Calculated properties

1. La3IrPt2 in C2/m, palladium-for-platinum substitution (Pd_Pt) (site 2 of 2), on 1 of 12 sublattice sites: GGA-PBEsol energy of substitution 0.64 eV
2. Sc4S3 in Cmmm, neutral missing scandium atom (v_Sc) (4-fold site), 28-site supercell: HISS electronic density of states near the Fermi level (within about 0.4 eV) 0.401 states/eV per atom